Simulation summary

## ThBi2 (#129)
DFT-PBEsol results
remark: without LO-TO splitting
top zone-centre optical mode: 118 cm⁻¹

## WSnS4 (I-4)
DFT-PBEsol results
m_h* (harmonic average over directions): 0.406 m_0

## Co2HfSi2 (#139), at 16 GPa
PET-MAD-S 1.6 (machine-learned potential) results
average volume per atom: 12.2 Å^3/atom

## Ga3NPAs (#156)
PET-OMat-S (machine-learned potential) results
elastic stiffness constant C44: 41.32 GPa

## ordered GeS0.5Se0.25Te0.25 (#6)
MS2 results
remark: doubtful
conduction-band effective mass: 0.30 m_0

## Ge2Si3C3Sn2 (R3m)
r²SCAN+rVV10 results
remark: doubtful: it includes the strain energy of another functional's geometry
ΔH_f: 0.41 eV per atom

## SrPtSb (#187), +1.5% biaxial strain parallel to (0001)
DFT-r2SCAN results
average volume per atom: 27.3 Å^3/atom

## Ti3Nb3Al2C4 (P3m1), +0.5% biaxial strain in the (0001) plane
PET-OMAD-S (machine-learned potential) results
average volume per atom: 12.9 Å^3/atom